Simulation summary

According to PBE0@PBE, a freestanding sheet of As2Bi2S3SeTe2 has a computed band-gap energy of 1.62 eV.

At the WC level, GeSi5 in I-4m2 shows a computed band-gap energy of 0.45 eV.

At the GGA-PBEsol level, Pd2Ge in P63/mmc (at 15 GPa) shows a computed band-gap energy of 0.00 eV.

At the SCAN level, wurtzite GeSi in P6_3mc, hexagonal shows a computed band-gap energy of 0.66 eV. Experimentally, Si0.5Ge0.5 (alloy, amorphous) has an optical gap of 1.45 eV (film, hydrogenated a-Si,Ge:H, about 50 at.% Ge, glow discharge, Tauc plot).